DFT results

[HISS] single N-for-O substitution in an amorphous InGaZnO4 model obtained by cooling at 3 K ps⁻¹, at an O site originally bonded to Zn at 1.98 Å, In at 2.15 Å, In at 2.17 Å, In at 2.19 Å (remark: a learned potential made the glass; not checked against measurements, and a related check on crystals missed; one site in one model): transition level below conduction band (+1/-1) = 1.46 eV, transition level above valence band (+1/-1) = 2.10 eV
[rev-vdW-DF2] NH/Rh(111), 1.01 nm² cell (remark: the surface itself rearranges): mean formation energy per adsorbate (11.9 per nm², against NH3(g) and H2(g)) = 0.47 eV, mean formation energy per adsorbate (12.9 per nm², against NH3(g) and H2(g)) = 0.55 eV
[transition-state theory on r²SCAN+rVV10] wurtzite-type CoO(0001) surface with a bridging OH coverage of 5.7 nm⁻² (model of the native oxide of Co), bis(ethylcyclopentadienyl)ruthenium adsorbed on a full inhibitor layer of acetylacetone (enol) (bound by Hacac + OH* → C5H7O2* + H2O; 2.8 per nm²), less one molecule per cell,, 1.40 nm² cell, gas at 10 Pa (remark: not checked against measurements; with estimated vibrations): log10 of the equilibrium fractional coverage by the intact molecule, ignoring reactions (250 °C) = -6.7
[r²SCAN+rVV10] α-cristobalite SiO2(101) with 4.9 single silanols per nm², band of the O-H stretch of hydrogen-bonded OH bonded to Si (one mode per cell) at the reacting site after the step Hf-O-H* + ZrCl4 → Hf-O-ZrCl3* + HCl (earlier: HfCl4 binds at O-H and loses Cl as HCl, then H2O replaces the grafted group's Cl with OH, releasing HCl (three times)), 1.6 nm² cell (remark: such values missed their lab check in r2SCAN+rVV10; the product may have lower forms): harmonic wavenumber = 3539 cm-1, harmonic wavenumber with D in place of H = 2581 cm-1